Calculated properties

r2SCAN meta-GGA run on amorphous GaZnO_x (Ga/Zn = 2/1), O atom (bonded to 2 Ga and 1 Zn; 2.59 Å from the defect) at interstitial H (charge -1; as H on metal; nearest metals Ga at 1.5 Å, Ga at 2.6 Å, Ga at 2.8 Å, Ga at 3.1 Å and Zn at 3.1 Å) (remark: not checked against measurements; a learned potential made the glass; usually not the lowest form at this charge; includes a lasting rearrangement of the glass; without the cell's charged background, about 0.2 eV higher per unit of positive charge; with the core hole its sign may differ) finished: initial-state ΔBE(O 1s) vs. the O mean in the defect-free film = -0.12 eV, O 1s binding energy shift without final-state effects, relative to the same atom in the absence of the defect = 0.14 eV
r2SCAN meta-GGA run on amorphous InGaO_x (In/Ga = 1/2), O atom (bonded to 3 In; 2.54 Å from the defect) at interstitial H (charge -1; as H on metal; nearest metals Ga at 1.8 Å, In at 2.1 Å, In at 2.4 Å, In at 3.3 Å and Ga at 3.5 Å) (remark: not checked against measurements; a learned potential made the glass; usually not the lowest form at this charge; includes a lasting rearrangement of the glass; without the cell's charged background, about 0.2 eV higher per unit of positive charge; with the core hole its sign may differ) finished: initial-state ΔBE(O 1s) vs. the O mean in the defect-free film = -0.30 eV, O 1s binding energy shift without final-state effects, relative to the same atom in the absence of the defect = -0.48 eV
r2SCAN meta-GGA run on amorphous Ga-Zn oxide (Ga:Zn = 5:1), O atom (bonded to 2 Ga and 1 Zn; 3.08 Å from the defect) at an O vacancy with one H 2.1 Å away (charge -1; as H on metal; the missing O was bonded to 3 Ga; the metals nearest to the vacant site are Ga at 1.5 Å, Ga at 1.7 Å, Ga at 2.5 Å, Ga at 3.5 Å and Zn at 3.5 Å) (remark: not checked against measurements; a learned potential made the glass; metals trap two of the electrons; without the cell's charged background, about 0.2 eV higher per unit of positive charge; with the core hole its sign may differ) finished: initial-state ΔBE(O 1s) vs. the O mean in the defect-free film = -0.09 eV, O 1s binding energy shift without final-state effects, relative to the same atom in the absence of the defect = 0.00 eV
r2SCAN meta-GGA run on amorphous InZnO_x (In/Zn = 5/1), O atom (bonded to 3 In; 3.52 Å from the defect) at an O vacancy (charge +2; the missing O was bonded to 2 In and 1 Zn; nearest metals Zn at 2.3 Å, In at 2.3 Å, In at 2.5 Å, Zn at 3.0 Å and Zn at 3.1 Å) (remark: not checked against measurements; a learned potential made the glass; without the cell's charged background, about 0.2 eV higher per unit of positive charge; with the core hole its sign may differ) finished: initial-state ΔBE(O 1s) vs. the O mean in the defect-free film = -0.43 eV, O 1s binding energy shift without final-state effects, relative to the same atom in the absence of the defect = 0.13 eV